r2SCAN+rVV10 gives the Pdᵢ defect in cubic mercury beryllium telluride Hg₃BeTe₄ (#215) a binding energy of a single interstitial Pd atom of -0.59 eV, a relaxation volume of one Pd interstitial of 8.6 Å^3 and a net cell magnetic moment change ΔM for one added Pd atom of 0.00 μ_B.
r2SCAN predicts that the Pdᵢ defect in hexagonal hafnium aluminum nitride Hf₅Al₃N (#193) has a binding energy of a single interstitial Pd atom of -0.74 eV, a relaxation volume of one Pd interstitial of 16.9 Å^3 and a net cell magnetic moment change ΔM for one added Pd atom of 0.00 μ_B.
r2SCAN gives the Pdᵢ defect in monoclinic Zr₆C₃O₂ (#12) a binding energy of a single interstitial Pd atom of -1.65 eV, a relaxation volume of one Pd interstitial of 16.6 Å^3 and a net cell magnetic moment change ΔM for one added Pd atom of 0.00 μ_B.
r2SCAN predicts that interstitial Pd in YMg4Pd (Pmma) has a binding energy of a single interstitial Pd atom of 1.00 eV, a relaxation volume of one Pd interstitial of 12.3 Å^3 and a net cell magnetic moment change ΔM for one added Pd atom of 0.00 μ_B.
r2SCAN+rVV10 gives interstitial Pd in In4As3P (P-43m) a binding energy of a single interstitial Pd atom of -0.77 eV, a relaxation volume of one Pd interstitial of 10.2 Å^3 and a net cell magnetic moment change ΔM for one added Pd atom of 0.00 μ_B.